Computed values

- Ca2Ir4Ge3As (P-4m2): r2SCAN meta-GGA unscreened intraband plasma energy 3.82 eV, minimum unscreened plasma energy over polarizations 2.22 eV, ħω of the lowest plasmon 18.57 eV, plasmonic FOM (−Re ε/Im ε) at 633 nm 0.33, solar absorptance of an opaque sample 42 %, daylight transmittance of a 10 nm film 31 %
- Zr3IrAu2Al3 (P-62m): r2SCAN meta-GGA unscreened intraband plasma energy 2.68 eV, minimum unscreened plasma energy over polarizations 2.06 eV, ħω of the lowest plasmon 15.78 eV, solar absorptance of an opaque sample 47 %, daylight transmittance of a 10 nm film 24 %, energy width ΔE of the hyperbolic window 0.00 eV
- LaMg2Zn4 (I4/mmm): r2SCAN meta-GGA unscreened intraband plasma energy 4.30 eV, minimum unscreened plasma energy over polarizations 3.97 eV, ħω of the lowest plasmon 11.76 eV, plasmonic FOM (−Re ε/Im ε) at 633 nm 0.55, solar absorptance of an opaque sample 30 %, daylight transmittance of a 10 nm film 14 %
- LaPd2ZnAl (I-4m2): r2SCAN meta-GGA unscreened intraband plasma energy 5.34 eV, minimum unscreened plasma energy over polarizations 3.79 eV, ħω of the lowest plasmon 12.27 eV, plasmonic FOM (−Re ε/Im ε) at 633 nm 0.98, solar absorptance of an opaque sample 31 %, daylight transmittance of a 10 nm film 38 %
- IrPtGa2 (P4/mmm): r2SCAN meta-GGA unscreened intraband plasma energy 7.00 eV, minimum unscreened plasma energy over polarizations 5.66 eV, ħω of the lowest plasmon 18.87 eV, plasmonic FOM (−Re ε/Im ε) at 633 nm 0.08, solar absorptance of an opaque sample 39 %, daylight transmittance of a 10 nm film 34 %
- SrAu6Ge3 (R3): r2SCAN meta-GGA unscreened intraband plasma energy 3.63 eV, minimum unscreened plasma energy over polarizations 3.51 eV, ħω of the lowest plasmon 11.26 eV, plasmonic FOM (−Re ε/Im ε) at 633 nm 0.04, solar absorptance of an opaque sample 39 %, daylight transmittance of a 10 nm film 22 %
- La2YMg3 (P4/mmm): r2SCAN meta-GGA unscreened intraband plasma energy 2.81 eV, ħω of the lowest plasmon 10.64 eV, plasmonic FOM (−Re ε/Im ε) at 633 nm 0.47, solar absorptance of an opaque sample 39 %, daylight transmittance of a 10 nm film 30 %, energy width ΔE of the hyperbolic window 0.00 eV
- SrLaRh (P3m1): r2SCAN+rVV10 unscreened intraband plasma energy 2.09 eV, ħω of the lowest plasmon 10.04 eV, solar absorptance of an opaque sample 49 %, daylight transmittance of a 10 nm film 33 %, energy width ΔE of the hyperbolic window 0.00 eV, average interband ε₂ between 800 and 2500 nm 28